Calculated properties

| crystal | case | functional | remark | surface energy γ [J m⁻²] |
|---|---|---|---|---|
| C54 titanium disilicide | (010)-oriented surface, 10.3 Å film | DFT (PBEsol) | doubtful: it includes the strain energy of another functional's geometry | 2.17 |
| hexagonal lutetium sesquioxide | (0001)-oriented surface, 5.7 Å film | DFT (PBEsol) | - | 0.87 |